Computed values

We ran PBEsol on Si: the Si(001) surface with 2 Br and 1 H added, and 2 Si removed, structure 5b4c83 and found that its energy change from the start is -2.91 eV.